Computed values

monoclinic hafnia, oxygen-site nitrogen next to hafnium-site aluminum, charge +3, spin 1/2, on the O site with 3 Hf at a mean 2.08 Å, about C1 symmetry, nucleus: O with 1 N at 1.35 Å and 2 Hf at 2.16 to 2.29 Å, 1.35 Å from the atom with the most spin by r2SCAN on HSE06 geometries -> quadrupolar coupling constant χ of oxygen-17 -12.6 MHz, net spin within the atom's Voronoi cell 0.113 electrons
α-quartz silicon dioxide (P3₂21), silicon-site arsenic next to silicon-site aluminum, charge +1, spin 1/2, about C1 symmetry, nucleus: O with 1 Si at 1.60 Å and 1 Al at 1.68 Å, 2.77 Å from the atom with the most spin by r2SCAN on HSE06 geometries (remark: HSE06, which gave the structure, may spread the hole too far) -> quadrupolar coupling constant χ of oxygen-17 -2.73 MHz, net spin within the atom's Voronoi cell 0.114 electrons